Calculated properties

Compound  Space group  Case  Method  ⟨d_NN⟩ [Å]  z_max − z_min of the slab's atomic positions [Å]  Minimum interatomic distance [Å]
(10-10)-oriented In6PtSr2 surface  P-3m1, No. 164  11.2 Å film  r²SCAN  2.907  9.716  2.726